{"compound": "CdSiSb2", "space_group": "I-42d", "system": "(101) surface", "method": "r²SCAN", "surface energy [J m-2]": 0.54}
{"compound": "Ca5Ge4Te9", "space_group": "P-3m1", "method": "r2SCANh", "computed minimum direct band gap [eV]": 2.24, "computed band gap including spin-orbit coupling [eV]": 1.99, "mass per unit volume [g/cc]": 5.02, "energy relative to competing phases [meV per atom]": 103}